Computed values

HgIn2Se4 (space group I-42m, #121) was studied in r2SCAN, where its energy of formation equals -0.60 eV per atom.

ScV2Al20 (space group Fd-3m, #227) was studied in BEEF-vdW, where its energy of formation equals -0.17 eV per atom.